Relaxed structures from a DFT study of the asymmetric 35.4° grain boundary (1 -4 1)/(-11 -4 5) (Σ27) in L12 Al3Li

They can include metastable forms and reference structures, such as a clean host or a free molecule. Learned potentials proposed many of the starting structures, and made any amorphous part.

A form of the boundary (285 Al and 95 Li atoms), relaxed in r2SCAN:
380
Lattice="13.2696 0 0.0098 -6.0317 15.3541 -0.0038 0.0502 -4.6283 30.7713" pbc="T T T"
Al 7.838 2.558 0.007
Al 9.046 5.129 0.009
Al -3.016 7.677 0
Li -0.61 1.858 0.476
Al 0.601 4.415 0.454
Li 1.803 6.972 0.458
Al 3.014 9.52 0.488
Li 4.218 12.085 0.492
Al 5.426 14.649 0.486
Al 4.223 1.136 0.906
Al 5.427 3.701 0.926
Al 6.631 6.258 0.936
Al 7.836 8.814 0.945
Al -4.22 11.367 0.93
Al -3.012 13.93 0.921
Li 9.045 0.43 1.445
Al 10.252 2.987 1.429
Li -1.81 5.544 1.432
Al -0.596 8.11 1.437
Li 0.609 10.654 1.426
Al 1.805 13.208 1.445
Al 0.603 -0.28 1.869
Al 1.802 2.286 1.856
Al 3.014 4.857 1.854
Al 4.209 7.399 1.891
Al 5.413 9.953 1.915
Al 6.623 12.519 1.897
Al 6.637 1.537 2.321
Li 7.858 4.126 2.317
Li -3.012 9.219 2.328
Al -1.784 11.791 2.306
Li -0.599 14.345 2.337
Al 9.043 6.675 2.361
Al 11.45 0.856 2.849
Al -0.613 3.419 2.847
Al 0.605 5.988 2.835
Al 1.821 8.531 2.861
Al 3.015 11.089 2.863
Al 4.209 13.664 2.858
Li 4.21 2.697 3.23
Li -4.247 12.953 3.233
Al 3.018 0.158 3.292
Al 5.403 5.277 3.284
Li 6.623 7.828 3.303
Al 7.817 10.372 3.301
Al 7.814 -0.56 3.787
Al 9.035 1.996 3.822
Al 10.216 4.544 3.798
Al -1.832 7.11 3.783
Al -0.605 9.668 3.799
Al 0.574 12.188 3.805
Li 0.636 1.269 4.192
Al 1.862 3.872 4.172
Li 3.017 6.445 4.286
Al 4.271 8.963 4.344
Li 5.418 11.552 4.264
Al 6.617 14.105 4.283
Al 6.64 3.134 4.522
Al -3.019 10.81 4.528
Al 5.402 0.581 4.642
Al -1.841 13.341 4.601
Al 7.8 5.663 4.662
Al 9.024 8.264 4.678
Al 11.43 2.398 5.189
Li -0.638 5.038 5.159
Li 1.788 10.025 5.22
Al 2.986 12.708 5.214
Li 10.188 -0.055 5.26
Al 0.578 7.533 5.255
Al 4.212 4.249 5.569
Al 7.82 11.994 5.595
Al -4.2 14.499 5.606
Al 3.109 1.72 5.72
Al 5.454 6.829 5.659
Al 6.755 9.426 5.784
Al 10.097 6.132 6.126
Li -1.879 8.615 6.145
Li 0.435 13.796 6.062
Al 7.665 0.951 6.192
Al 0.621 2.912 6.311
Al -0.902 11.285 6.368
Li 8.888 3.525 6.455
Al 4.211 10.593 6.533
Al -0.383 0.32 6.643
Al 1.783 5.432 6.58
Al 5.302 13.341 6.674
Al 3.055 7.921 6.775
Al -3.582 10.643 7.047
Al 6.17 3.136 7.075
Al 1.598 11.665 7.341
Al -2.207 13.708 7.261
Al 5.13 0.635 7.439
Al -1.827 3.887 7.437
Al 7.31 5.945 7.383
Al 8.732 8.209 7.465
Al 0.456 9.033 7.613
Al -0.675 6.478 7.695
Al 2.772 14.156 7.687
Li 4.491 5.524 7.946
Al 6.355 11.325 7.994
Al -4.77 13.113 7.98
Li 10.609 0.952 8.134
Li 2.324 0.637 8.239
Al 2.555 3.436 8.223
Li 5.893 8.45 8.343
Li 2.883 9.818 8.591
Al 0.001 2.275 8.695
Li 9.829 5.783 8.775
Li 0.074 13.439 8.8
Li 7.536 1.154 9.07
Al -2.291 11.759 9.06
Al 7.39 4.048 9.198
Li -2.231 8.891 9.153
Al 4.878 2.646 9.295
Al 1.433 5.812 9.327
Li 8.507 10.326 9.328
Al -0.093 -0.291 9.424
Al 4.859 13.583 9.449
Al 3.568 7.487 9.621
Al 9.809 3.078 9.804
Al 0.188 10.715 9.764
Al 2.455 12.262 9.802
Al -1.091 4.653 9.866
Al 4.945 0.12 10.24
Al 8.37 7.737 10.181
Li 2.474 -1.37 10.332
Al 6.052 6.286 10.283
Al 7.242 12.456 10.459
Al 3.658 4.804 10.574
Li 0.107 8.017 10.635
Li 4.887 10.951 10.565
Al 1.244 3.396 10.762
Al 9.69 0.431 10.879
Al -1.229 1.885 10.965
Al 7.311 -0.965 11.131
Al 2.444 9.604 11.054
Al -2.417 6.656 11.192
Al -1.128 12.868 11.288
Li 8.481 5.173 11.365
Al 6.05 3.73 11.513
Al -3.549 11.417 11.48
Al 7.276 9.869 11.643
Al 1.205 0.747 11.726
Li 3.631 2.197 11.668
Al 4.897 8.437 11.827
Li 12.061 -0.739 11.926
Al 2.402 6.961 12.005
Al 0.063 5.534 12.123
Al 3.676 13.189 12.062
Al 8.469 2.546 12.334
Al 10.849 4.037 12.251
Al -1.127 10.23 12.286
Li 1.235 11.77 12.275
Al 6.081 1.122 12.545
Li -3.576 8.814 12.498
Al 3.646 -0.36 12.682
Al 7.271 7.279 12.701
Al 1.235 -1.846 12.843
Li 4.861 5.844 12.896
Al 6.063 12.033 13.011
Al 2.447 4.375 13.064
Li 0.013 2.906 13.227
Al 3.674 10.583 13.222
Al 10.842 1.406 13.373
Al -1.174 7.678 13.434
Al 1.217 9.106 13.384
Li 8.49 -0.045 13.496
Al 6.081 -1.477 13.637
Al 9.702 6.18 13.657
Al 7.298 4.698 13.833
Li -2.36 12.396 13.794
Al 4.858 3.228 13.976
Al -4.795 10.919 13.961
Al 2.43 1.747 14.123
Li 6.091 9.439 14.166
Al 0.02 0.286 14.264
Al 3.662 7.984 14.31
Al 10.894 -1.178 14.454
Li 1.231 6.516 14.476
Al -1.184 5.055 14.594
Al 2.449 12.717 14.615
Al 0.026 11.25 14.736
Li 9.679 3.556 14.775
Al 7.293 2.087 14.886
Al -2.361 9.788 14.873
Li 4.863 0.62 15.056
Al 8.502 8.309 15.058
Al 2.438 -0.856 15.216
Al 6.084 6.826 15.217
Li 0.036 -2.314 15.386
Al 3.655 5.364 15.386
Al 1.227 3.901 15.555
Al 4.873 11.583 15.555
Al -1.191 2.418 15.713
Li 2.448 10.107 15.715
Al 9.671 0.939 15.898
Al 0.018 8.64 15.885
Al 7.285 -0.523 16.035
Li -2.368 7.171 15.997
Al 4.861 -1.99 16.156
Al 8.494 5.672 16.177
Li 6.08 4.211 16.295
Al -3.583 11.905 16.318
Al 3.649 2.743 16.461
Al 7.291 10.441 16.507
Li 1.22 1.288 16.606
Al 4.881 8.98 16.648
Al 12.106 -0.192 16.811
Al 2.453 7.5 16.795
Al 0.013 6.029 16.939
Li 9.671 -1.668 16.977
Al -2.391 4.547 17.114
Al 1.229 12.204 17.135
Al 8.484 3.049 17.337
Li -1.179 10.772 17.275
Al 6.094 1.621 17.388
Al -3.531 9.321 17.399
Al 3.637 0.144 17.549
Li 7.298 7.821 17.544
Al 4.864 6.352 17.708
Al 1.248 -1.306 17.76
Li 2.45 4.883 17.875
Al 6.076 12.573 17.928
Al 0.04 3.448 18.071
Al 3.665 11.087 18.089
Al 1.23 9.605 18.226
Li 10.886 1.913 18.274
Al -1.158 8.181 18.437
Li 6.076 -1.043 18.497
Al 8.438 0.497 18.485
Al -3.538 6.69 18.521
Al 7.247 5.193 18.648
Al 3.635 -2.462 18.71
Al 4.909 3.766 18.766
Li -4.75 11.466 18.845
Al 2.414 2.291 18.945
Al 6.106 9.98 19.046
Al 0.035 0.858 19.128
Li 3.68 8.53 19.103
Al 10.859 -0.69 19.291
Al 1.26 6.998 19.259
Li -1.17 5.554 19.406
Al 8.439 -2.141 19.483
Al 9.728 4.071 19.579
Al 0 11.692 19.641
Al 4.866 1.123 19.717
Al 8.54 8.842 19.807
Al -2.379 10.296 19.893
Al 6.067 7.331 20.009
Li 7.204 2.71 20.136
Li 2.423 -0.224 20.207
Al 3.652 5.923 20.197
Al 0.069 -1.729 20.312
Li 4.837 12.097 20.44
Al 1.259 4.441 20.488
Al 2.366 10.607 20.532
Al -1.059 2.99 20.591
Al 8.402 6.074 20.905
Al 4.856 -1.535 20.97
Al 7.123 0.012 21.008
Al -2.498 7.649 20.967
Al 3.742 3.24 21.15
Al 2.452 -2.855 21.323
Al 7.404 11.018 21.347
Li -1.196 0.401 21.444
Al 5.878 4.915 21.444
Al 2.433 8.081 21.476
Li 9.542 1.836 21.618
Al -0.079 6.679 21.573
Al 9.601 -1.032 21.711
Li -0.225 9.574 21.702
Li 7.236 -2.712 21.971
Li -2.518 4.945 21.997
Al 7.31 8.452 22.076
Li 4.428 0.909 22.18
Li 1.418 2.277 22.429
Al 4.756 7.292 22.548
Li 4.987 10.09 22.533
Li -3.298 9.775 22.638
Al 12.081 -2.385 22.791
Al 0.956 -0.598 22.778
Li 2.82 5.203 22.825
Al 4.539 -3.429 23.085
Al 7.986 4.25 23.077
Al 6.855 1.694 23.159
Al -1.421 2.519 23.307
Al 9.138 6.84 23.334
Al 2.18 10.092 23.332
Al 5.713 -0.938 23.43
Al 0.001 4.782 23.389
Al 9.518 -2.981 23.51
Al 10.893 0.084 23.724
Al 1.141 7.591 23.696
Al 4.255 2.807 23.996
Al 2.009 -2.614 24.098
Al 7.694 10.407 24.128
Al 3.1 0.134 24.238
Al 5.528 5.295 24.192
Li -1.577 7.202 24.316
Al 8.213 -0.558 24.404
Al 6.69 7.815 24.461
Li 9.19 2.112 24.626
Al -2.786 4.595 24.645
Al -0.355 9.777 24.58
Li 6.876 -3.069 24.71
Al 0.556 1.301 24.988
Al 1.857 3.898 25.113
Al 4.202 9.007 25.052
Al 11.511 -3.772 25.166
Al -0.509 -1.267 25.176
Al 3.099 6.478 25.202
Al 6.733 3.194 25.516
Li -2.877 10.782 25.511
Al 4.325 -1.981 25.558
Li 5.522 0.702 25.552
Li 7.949 5.689 25.613
Al -4.119 8.329 25.583
Al -1.713 2.463 26.093
Al -0.489 5.064 26.109
Al 1.909 10.146 26.13
Al 9.152 -2.614 26.17
Al 10.33 -0.083 26.243
Al 0.671 7.593 26.249
Al 3.04 1.764 26.427
Al 0.694 -3.378 26.488
Li 1.892 -0.825 26.508
Li 4.293 4.283 26.485
Al 5.449 6.855 26.599
Li 6.674 9.458 26.579
Al -1.725 8.731 26.95
Al 6.737 -1.461 26.966
Al 7.916 1.059 26.973
Al 9.143 3.617 26.988
Al -2.905 6.183 26.973
Al -0.504 11.287 26.984
Li 11.558 -2.226 27.538
Al -0.506 0.355 27.471
Li 0.688 2.899 27.469
Al 1.908 5.45 27.487
Li 3.101 8.03 27.541
Al 4.293 10.569 27.479
Al 3.102 -2.937 27.913
Al 4.296 -0.362 27.909
Al 5.49 2.196 27.91
Al 6.706 4.739 27.937
Al 7.923 7.308 27.924
Al -4.139 9.872 27.923
Li 7.91 -3.618 28.435
Li 10.323 1.508 28.443
Al -1.732 4.052 28.41
Al 9.095 -1.064 28.465
Li -0.547 6.601 28.454
Al 0.673 9.19 28.451
Al 12.74 -4.347 28.906
Al 0.688 -1.792 28.874
Al 1.897 0.774 28.856
Al 3.102 3.328 28.881
Al 4.297 5.87 28.917
Al 5.509 8.441 28.915
Al 5.506 -2.481 29.326
Li 6.702 0.073 29.345
Al 7.907 2.617 29.335
Li 9.121 5.183 29.34
Al -2.941 7.74 29.342
Li -1.735 10.297 29.326
Al 11.53 -0.64 29.842
Al -0.525 1.914 29.826
Al 0.68 4.469 29.836
Al 1.884 7.026 29.845
Al 10.323 -3.202 29.851
Al 3.088 9.591 29.865
Al 1.885 -3.922 30.286
Li 3.093 -1.358 30.279
Al 4.297 1.207 30.283
Li 5.508 3.755 30.313
Al 6.71 6.312 30.317
Li 7.92 8.869 30.295
Al 6.685 -4.628 30.771
Al -1.735 5.598 30.762
Al -0.527 8.169 30.764

A form of the boundary (285 Al and 95 Li atoms), relaxed in r2SCAN:
380
Lattice="13.2696 0 0.0026 -6.0317 15.3541 -0.0062 0.0925 -4.6864 30.7638" pbc="T T T"
Al 6.635 0 0
Al 7.837 2.556 0.007
Al 9.045 5.128 0.007
Al -3.016 7.677 0
Li -0.612 1.86 0.48
Al 0.597 4.415 0.459
Li 1.8 6.972 0.459
Al 3.015 9.521 0.487
Li 4.222 12.087 0.494
Al 5.427 14.653 0.488
Al 4.222 1.135 0.904
Al 5.427 3.698 0.926
Al 6.63 6.258 0.933
Al 7.836 8.812 0.943
Al -4.218 11.367 0.928
Al -3.012 13.928 0.919
Li 9.041 0.432 1.449
Al 10.248 2.984 1.424
Li -1.815 5.546 1.43
Al -0.597 8.111 1.437
Li 0.607 10.656 1.424
Al 1.805 13.212 1.444
Al 3.011 4.855 1.847
Al 0.603 -0.28 1.867
Al 1.798 2.286 1.857
Al 4.213 7.4 1.889
Al 5.423 9.951 1.907
Al 6.629 12.519 1.89
Al 6.631 1.535 2.325
Li 7.854 4.125 2.315
Li -3.011 9.216 2.331
Al -1.782 11.791 2.309
Li -0.606 14.348 2.346
Al 9.039 6.676 2.359
Al 0.603 5.99 2.835
Al 1.82 8.531 2.848
Al 11.443 0.861 2.851
Al -0.625 3.426 2.854
Al 3.016 11.088 2.859
Al 4.209 13.671 2.858
Li 4.203 2.697 3.223
Li -4.243 12.948 3.231
Al 3.011 0.154 3.292
Al 5.407 5.275 3.284
Li 6.629 7.825 3.305
Al 7.822 10.369 3.298
Al 7.81 -0.564 3.79
Al 9.031 1.993 3.832
Al 10.208 4.544 3.792
Al -1.832 7.11 3.784
Al -0.599 9.665 3.806
Al 0.576 12.19 3.805
Li 0.62 1.281 4.174
Al 1.849 3.878 4.174
Li 5.437 11.561 4.23
Li 3.016 6.425 4.258
Al 4.275 8.951 4.324
Al 6.624 14.112 4.28
Al 6.632 3.134 4.527
Al -3.017 10.803 4.531
Al -1.84 13.341 4.61
Al 5.385 0.581 4.662
Al 7.799 5.663 4.669
Al 9.033 8.255 4.686
Al 11.411 2.419 5.192
Li -0.645 5.059 5.164
Li 1.796 10.027 5.198
Al 2.998 12.706 5.211
Li 10.188 -0.061 5.266
Al 0.591 7.52 5.27
Al 4.202 4.243 5.566
Al 7.837 11.989 5.59
Al -4.189 14.49 5.604
Al 3.074 1.727 5.705
Al 5.463 6.819 5.67
Al 6.772 9.411 5.795
Al 10.096 6.11 6.131
Li 0.428 13.803 6.069
Al 7.666 0.942 6.186
Li -1.873 8.583 6.154
Al 0.576 2.946 6.297
Al -0.901 11.252 6.351
Li 8.888 3.515 6.466
Al 4.284 10.616 6.484
Al -0.356 0.328 6.621
Al 1.805 5.417 6.641
Al 3.066 7.89 6.66
Al 5.326 13.334 6.678
Al -3.585 10.602 7.046
Al 6.15 3.116 7.075
Al 1.573 11.679 7.323
Al -2.191 13.682 7.285
Al 7.298 5.915 7.41
Al 5.11 0.625 7.454
Al -1.814 3.881 7.45
Al 8.748 8.165 7.479
Al 0.44 9.044 7.621
Al -0.629 6.446 7.732
Al 2.796 14.146 7.685
Li 4.48 5.477 7.951
Al 6.412 11.31 7.978
Al -4.736 13.075 7.985
Al 2.288 0.534 8.097
Li 10.674 0.9 8.163
Al 2.587 3.324 8.212
Li 5.932 8.45 8.394
Al 2.906 9.775 8.517
Al 0.079 2.221 8.679
Li 9.843 5.736 8.773
Li 0.078 13.414 8.826
Li 7.539 1.105 9.077
Al -2.294 11.729 9.063
Al 7.413 3.984 9.2
Li -2.219 8.854 9.175
Al 4.924 2.612 9.328
Li 8.524 10.286 9.336
Al -0.043 -0.333 9.405
Al 1.415 5.7 9.421
Al 4.868 13.544 9.452
Li 3.567 7.41 9.572
Al 9.824 3.026 9.805
Al 0.163 10.705 9.81
Al 2.453 12.24 9.794
Li -1.074 4.531 9.897
Al 4.908 0.088 10.232
Al 8.411 7.699 10.192
Li 2.486 -1.355 10.304
Al 6.099 6.217 10.282
Li 4.897 10.889 10.52
Al 7.262 12.431 10.459
Al 3.685 4.749 10.575
Li 0.106 7.964 10.613
Al 1.272 3.32 10.796
Al 9.705 0.391 10.869
Al -1.188 1.836 10.937
Al 2.471 9.546 11.039
Al 7.305 -0.987 11.15
Al -2.398 6.609 11.207
Al -1.139 12.844 11.297
Li 8.505 5.132 11.36
Al 6.082 3.694 11.534
Al -3.547 11.394 11.483
Al 7.283 9.831 11.637
Li 3.648 2.173 11.697
Al 1.233 0.716 11.778
Al 4.905 8.369 11.786
Li 12.084 -0.765 11.914
Al 2.41 6.918 11.936
Al 3.685 13.156 12.049
Al 0.061 5.484 12.092
Al 10.87 4.003 12.232
Al 8.488 2.504 12.338
Al -1.132 10.198 12.298
Li 1.247 11.722 12.25
Al 6.09 1.09 12.539
Li -3.564 8.777 12.499
Al 3.655 -0.392 12.698
Al 7.284 7.237 12.696
Al 1.245 -1.878 12.843
Li 4.87 5.806 12.892
Al 6.071 11.999 12.996
Al 2.464 4.344 13.068
Li 0.011 2.875 13.232
Al 3.687 10.552 13.199
Al 10.869 1.369 13.357
Al -1.164 7.637 13.439
Al 1.216 9.064 13.378
Li 8.506 -0.074 13.498
Al 6.092 -1.515 13.644
Al 9.706 6.147 13.659
Al 7.31 4.661 13.839
Li -2.356 12.364 13.804
Al 4.876 3.191 14.001
Al -4.79 10.882 13.956
Li 6.091 9.395 14.129
Al 2.447 1.719 14.154
Al 0.037 0.255 14.273
Al 3.665 7.941 14.272
Al 10.912 -1.213 14.443
Li 1.239 6.474 14.432
Al -1.166 5.019 14.586
Al 2.464 12.677 14.596
Al 0.037 11.211 14.728
Li 9.704 3.52 14.754
Al 7.31 2.054 14.892
Al -2.356 9.75 14.874
Al 8.506 8.272 15.045
Li 4.883 0.584 15.058
Al 2.45 -0.887 15.228
Al 6.09 6.79 15.214
Al 3.668 5.329 15.381
Li -5.982 13.006 15.375
Al 1.246 3.868 15.549
Al 4.886 11.544 15.534
Al -1.169 2.385 15.717
Li 2.453 10.074 15.704
Al 9.693 0.908 15.889
Al 0.026 8.603 15.87
Al 7.299 -0.554 16.034
Li -2.368 7.137 16.008
Al 4.872 -2.019 16.166
Al 8.502 5.639 16.176
Li 6.098 4.184 16.33
Al -3.576 11.871 16.32
Al 3.671 2.716 16.491
Al 7.299 10.402 16.49
Li 1.246 1.262 16.633
Al 4.889 8.939 16.608
Al 12.126 -0.224 16.807
Al 2.461 7.467 16.761
Al 0.026 5.996 16.923
Li 9.692 -1.706 16.959
Al -2.37 4.511 17.103
Al 1.244 12.173 17.118
Al 8.501 3.021 17.323
Li -1.169 10.731 17.264
Al 6.12 1.594 17.385
Al -3.533 9.289 17.405
Li 7.325 7.782 17.53
Al 3.65 0.106 17.563
Al 4.873 6.314 17.694
Al 1.266 -1.341 17.766
Li 2.466 4.852 17.871
Al 6.091 12.536 17.92
Al 0.052 3.42 18.066
Al 3.681 11.049 18.064
Al 1.246 9.568 18.223
Li 10.9 1.881 18.263
Al -1.151 8.154 18.424
Li 6.089 -1.064 18.512
Al 8.469 0.46 18.464
Al -3.534 6.654 18.531
Al 3.652 -2.498 18.713
Al 7.275 5.173 18.67
Al 4.927 3.74 18.826
Li -4.748 11.423 18.848
Al 2.431 2.289 18.976
Al 6.103 9.942 18.985
Al 0.054 0.827 19.125
Li 3.689 8.484 19.066
Al 1.255 6.963 19.228
Al 10.883 -0.736 19.279
Li -1.169 5.525 19.402
Al 8.475 -2.186 19.465
Al 9.734 4.048 19.555
Al 0.032 11.644 19.612
Al 4.865 1.112 19.723
Al 8.525 8.822 19.826
Al -2.368 10.266 19.893
Al 6.064 7.337 19.966
Li 7.23 2.693 20.149
Li 2.44 -0.231 20.242
Al 3.652 5.908 20.187
Al 0.075 -1.773 20.304
Al 1.237 4.44 20.48
Al 2.428 10.569 20.53
Li 4.851 12.013 20.458
Al -1.074 2.959 20.571
Li 8.41 6.127 20.865
Al 4.884 -1.582 20.969
Al 7.173 -0.048 20.952
Al -2.488 7.632 20.957
Li 3.77 3.247 21.19
Al 2.468 -2.887 21.311
Al 5.921 4.958 21.341
Li -1.188 0.372 21.426
Al 2.412 8.046 21.435
Al 7.379 10.99 21.357
Li 9.555 1.803 21.588
Al -0.076 6.674 21.563
Al 9.63 -1.072 21.699
Li -0.202 9.552 21.685
Li 7.258 -2.756 21.936
Li -2.507 4.922 21.989
Al 7.257 8.436 22.084
Al 4.43 0.883 22.245
Li 1.405 2.207 22.368
Al 4.749 7.334 22.55
Li -3.337 9.757 22.6
Al 5.048 10.124 22.665
Al 12.072 -2.417 22.777
Al 0.924 -0.652 22.784
Li 2.856 5.181 22.811
Al 7.966 4.212 23.03
Al 4.541 -3.488 23.077
Al 6.896 1.613 23.141
Al -1.412 2.493 23.283
Al 9.15 6.776 23.312
Al 2.226 10.033 23.308
Al 5.763 -1.021 23.439
Al 0.038 4.743 23.352
Al 9.527 -3.024 23.477
Al 10.922 0.055 23.716
Al 1.187 7.542 23.687
Al 2.01 -2.676 24.084
Al 4.271 2.768 24.102
Al 5.531 5.241 24.121
Al 7.693 10.33 24.142
Al 3.052 0.042 24.278
Li -1.552 7.142 24.296
Al 8.238 -0.595 24.411
Al 6.76 7.711 24.465
Li 9.209 2.075 24.609
Al -2.759 4.547 24.632
Al -0.33 9.715 24.576
Li 6.908 -3.146 24.693
Al 0.564 1.246 24.967
Al 1.873 3.839 25.092
Al 4.262 8.93 25.057
Al 11.526 -3.832 25.158
Al -0.501 -1.332 25.173
Al 3.134 6.414 25.196
Al 6.745 3.138 25.493
Li -2.851 10.718 25.496
Al 4.338 -2.048 25.552
Li 5.541 0.63 25.565
Li 7.981 5.599 25.598
Al -4.074 8.239 25.57
Al -1.697 2.403 26.076
Al -0.463 4.995 26.093
Al 1.951 10.076 26.1
Al 9.177 -2.684 26.152
Al 10.354 -0.146 26.232
Al 0.705 7.523 26.236
Al 3.062 1.707 26.438
Al 0.712 -3.455 26.482
Li 1.899 -0.903 26.533
Li 4.32 4.233 26.504
Al 5.487 6.78 26.589
Li 6.716 9.377 26.588
Al -1.694 8.664 26.93
Al 6.76 -1.532 26.957
Al 7.936 0.993 26.956
Al 9.168 3.547 26.979
Al -2.872 6.114 26.971
Al -0.473 11.222 26.972
Li 11.579 -2.291 27.531
Al -0.486 0.289 27.464
Li 0.707 2.833 27.457
Al 1.929 5.383 27.478
Li 3.134 7.961 27.539
Al 4.325 10.504 27.47
Al 3.128 -3.013 27.905
Al 4.32 -0.43 27.903
Al 5.516 2.127 27.915
Al 6.733 4.668 27.927
Al 7.961 7.232 27.909
Al -4.106 9.797 27.912
Li 7.942 -3.69 28.417
Li 10.347 1.442 28.432
Al -1.703 3.981 28.403
Li -0.517 6.533 28.447
Al 0.705 9.122 28.437
Al 9.118 -1.134 28.454
Al 0.707 -1.862 28.872
Al 1.913 0.706 28.855
Al 3.124 3.258 28.873
Al 4.325 5.802 28.915
Al 5.538 8.372 28.906
Al 6.734 10.938 28.895
Al 5.531 -2.555 29.318
Li 6.729 0.002 29.339
Al 7.933 2.547 29.325
Li 9.151 5.111 29.332
Al -2.911 7.673 29.339
Li -1.705 10.226 29.313
Al 10.349 -3.27 29.844
Al 11.554 -0.709 29.835
Al -0.5 1.846 29.819
Al 0.706 4.399 29.829
Al 1.909 6.959 29.836
Al 3.114 9.523 29.858
Al 1.91 -3.996 30.275
Li 3.115 -1.43 30.269
Al 4.321 1.137 30.275
Li 5.536 3.685 30.303
Al 6.739 6.242 30.303
Li 7.948 8.797 30.282
Al -1.709 5.529 30.755
Al -0.5 8.102 30.756
